First-principles data

InGaZnO4 in the amorphous state, Ga atom (bonded to 4 O; 3.64 Å from the defect) at interstitial H (charge -1; as a hydroxyl; nearest metals Zn at 2.2 Å, Ga at 2.2 Å, Ga at 2.6 Å, Zn at 2.8 Å and In at 3.1 Å) by r2SCAN (remark: not checked against measurements; a learned potential made the glass; metals trap two of the electrons, and in HSE06 such forms are almost never as stable as charge +1; includes a lasting rearrangement of the glass; without the cell's charged background, about 0.2 eV higher per unit of positive charge; with the core hole its sign may differ) → initial-state Ga 1s core-level binding energy shift relative to the Ga average in the defect-free film -0.26 eV, initial-state gallium 1s core-electron binding energy minus that of the same atom without the defect 0.00 eV